Computed values

According to r²SCAN, the ordered Sn0.25Ge0.75(10-10) surface (space group P-3m1, No. 164) (7.2 Å film, hydrogen-capped) has an electron affinity χ of 3.70 eV.
At the LAK level, a neutral Nb-on-Li antisite defect in NaLiNb2O6 (space group R3, No. 146) (40-atom cell) (remark: doubtful: the moment doesn't fit the electron count, so bands are partly filled on this k-mesh) shows a total spin magnetic moment of the cell of 0.860 μB and a largest single-site spin moment (m_max) of 0.135 μB.
According to DFT-LDA, the Ge2Sb2Te5(0 1 0) surface (space group Cm, No. 8) (9.0 Å film) (remark: doubtful: it includes the strain energy of another functional's geometry) has a surface energy σ of 0.33 J/m².
According to PBE+D3(BJ), O substituting for N (site 4 of 6) in GaAl5N6 (space group Cm, No. 8) (8.33% O) has a calculated width of the largest electronic gap close to E_F of 3.259 eV and a calculated HOMO-LUMO gap of 0.000 eV.
At the SevenNet-l3i5 (machine-learned potential) level, a neutral P vacancy in rock-salt ScP (space group Fm-3m) (32-atom cell, P-rich) shows an E_form of 3.01 eV.
At the PET-OMAD-S (machine-learned potential) level, ScAl2N3 (space group Cmc2_1, No. 36) (remark: doubtful: the cell and its end members may not have kept one structure) shows an energy of mixing ΔE_mix (reference states: AlN and ScN, both in space group P63mc) of 80.64 meV atom⁻¹.
At the GGA-PBE level, CoFe (space group Cmme, No. 67) shows a cell parameter a of 2.814 angstrom, a cell length b of 4.028 angstrom, a unit cell dimension c of 8.034 angstrom, a mass per unit volume of 8.372 g cm⁻³, a mean nearest-neighbor separation of 2.441 angstrom and a min. internuclear distance of 2.441 angstrom. Measurements on CoFe (phase not stated) find a density of 8031 kg/m³.
At the GGA-PBEsol level, Ag2TlInI4 (space group I422) shows a volume per atom of 31.6 Å3/atom.